(224̄5)[11̄00] symmetric tilt grain boundary of hcp Ru / DFT-r2SCAN / shortest Ru-Ru distance 2.29 Å